Task: estimate the r2SCAN ΔSCF result for an O atom (of a hydroxyl; neighbours Ga at 2.02 Å (which has 4 O), Zn at 2.03 Å (4 O), Zn at 2.24 Å (5 O); H at 0.970 Å; 0.97 Å from the defect) at an O vacancy holding two H (charge +2; as one H on metal and a hydroxyl; the missing O was bonded to 1 Ga and 3 Zn; nearest metals Ga at 1.7 Å, Zn at 2.3 Å, Zn at 2.8 Å, Zn at 3.0 Å and Zn at 3.4 Å) in amorphous Ga-Zn-O with Ga:Zn = 1:2 (remark: a learned potential made the glass; without the cell's charged background, about 0.2 eV higher per unit of positive charge).
Answer: EB(O 1s) − ⟨EB(O 1s, defect-free film)⟩ 2.15 eV

Task: estimate the r2SCAN result for an O atom (bonded to 3 In; 2.87 Å from the defect) at an O vacancy with one H 3.6 Å away (charge -1; as H on metal; the missing O was bonded to 3 In and 1 Ga; the metals nearest to the vacant site are Zn at 1.5 Å, Ga at 1.6 Å, In at 2.5 Å, Zn at 2.8 Å and Zn at 3.5 Å) in amorphous In-Ga-Zn-O (In:Ga:Zn = 3:1:2) (remark: such values missed their lab check; a learned potential made the glass; it may ionize in a larger cell; metals trap two of the electrons, and in HSE06 such forms are almost never as stable as charge +1).
Answer: ¹⁷O QCC (C_Q) 4.29 MHz and ηQ 0.34

Task: estimate the HISS result for a defect pair of a H interstitial defect and substitutional C on the O site in alpha-Al2O3 (net spin 1 μB at charge +2 and 0 μB at charge +1, in a metastable form at charge +2) (remark: one charge is never the lowest (negative U); this method missed its lab check).
Answer: transition level ε(2+/+) measured from the VBM 2.53 eV and transition level ε(2+/+) measured down from the CBM 6.91 eV

Q: What does r2SCAN with semicore states give for the 21 Ga atoms in amorphous In-Ga-Zn-O (In:Ga:Zn = 1:3:6) (defect-free, quenched sample 7) (remark: such values missed their lab check; a learned potential made the glass)?
A: The overall mean magnitude of the ⁷¹Ga NMR quadrupolar coupling C_Q is 15.5 MHz and the average magnitude of C_Q(⁷¹Ga) for the 20 Ga atoms bonded to 4 O is 15.8 MHz.

Q: What does DD-r2SCAN give for a defect pair of substitutional Zn on the Ga site and substitutional Li on the Ga site in wurtzite GaN (in its lowest form at each charge) (remark: not checked against measurements)?
A: The minimum eigenvalue of the elastic dipole tensor P(q = -1), electron chemical potential at the VBM (positive for a defect that expands the host) is 4.1 eV, the second-largest principal value of the elastic dipole tensor Pij at q = -1 with the Fermi level at the valence band edge (positive sign for expansion) is 7.3 eV and the largest eigenvalue of the defect force-dipole tensor at charge -1, with the Fermi level at the valence band edge (positive when the defect expands the lattice) is 7.9 eV.

Q: What does RPBE//rev-vdW-DF2 give for the reaction SiH2I2* → SiHI2* + H* on Si-terminated PtSi(011) (axes b < a < c) precovered with 5.1 F per nm² (1.58 nm² cell) (remark: it may split as it lands; the reactant is unbound in this method, so this means little)?
A: The energy barrier for the surface reaction from the adsorbed initial state is 0.84 eV.

Q: What does rev-vdW-DF2 give for the reaction IrO3* → IrO2* + O* on Ir(100) (remark: this method puts whole depositions too far uphill)?
A: The ΔEr (each adsorbed species calculated separately) is -1.06 eV.

Task: estimate the G0W0@ωB97X-D3(BJ)//ωB97X-D3(BJ) result for gaseous Al(OiPr)2 (name: diisopropoxoaluminium) (remark: not checked against measurements).
Answer: electron binding energy of occupied level 1, numbered downward from the highest with degenerate levels taken together 8.2 eV, electron binding energy of occupied level 2, numbered downward from the highest with degenerate levels taken together 10.2 eV, electron binding energy of occupied level 3, numbered downward from the highest with degenerate levels taken together 10.7 eV, electron binding energy of occupied level 4, numbered downward from the highest with degenerate levels taken together 11.1 eV, electron binding energy of occupied level 5, numbered downward from the highest with degenerate levels taken together 12.8 eV and electron binding energy of occupied level 6, numbered downward from the highest with degenerate levels taken together 13.2 eV

Task: estimate the G0W0@ωB97X-D3(BJ)//ωB97X-D3(BJ) result for gaseous PH2(SiMe3) (name: (trimethylsilyl)phosphine).
Answer: electron binding energy of occupied level 7, numbered downward from the highest with degenerate levels taken together 14.0 eV, electron binding energy of occupied level 8, numbered downward from the highest with degenerate levels taken together 14.6 eV, electron binding energy of occupied level 9, numbered downward from the highest with degenerate levels taken together 15.6 eV and electron binding energy of occupied level 10, numbered downward from the highest with degenerate levels taken together 20.0 eV

Task: estimate the r2SCAN result for Be on Ga's site next to Zn on Ga's site in beta-Ga2O3 (C2/m) (in its lowest form at each charge) (remark: not checked against measurements).
Answer: charge-state -1 relaxation volume, Fermi level pinned to the valence band edge -3.7 Å3 and defect relaxation volume in charge state -1 at EF = E_CBM -10.9 Å3

Q: What does r2SCAN give for a pair of hydrogen and nitrogen interstitials in Ru (P6_3/mmc) (96-site supercell)?
A: The H–N distance in the lowest-energy configuration found is 4.26 angstrom.

Task: estimate the RPBE//r2SCAN+rVV10 result for the reaction I* + H* → HI(g) (recombinative desorption) at neighbouring atoms of two dimers in one row (Si-I and Ge-H) on otherwise passivated Si(001)-(2×1):H surface (2.36 nm² cell) (remark: not checked against measurements).
Answer: ΔE_rxn (to separated products) 2.43 eV